{"formula": "tungsten", "sg": "Im-3m", "case": "ordered Al-for-W substitution (1 per 16 W sites), neutral W15Al supercell, space group Pm-3m, uniaxial tension along [100], transverse stresses relaxed", "xc": "r2SCAN", "distance between the W-W neighbours that the load stretches most (at 12.5% tensile strain) [Å]": 3.602, "distance between the W-W neighbours that the load stretches most (at 15% tensile strain) [Å]": 3.676, "distance between the W-W neighbours that the load stretches most (at 17.5% tensile strain) [Å]": 3.734}